Calculated properties

* α-SSn (Pnma): r²SCAN maximum distance from S to its first-shell neighbors 2.641 Å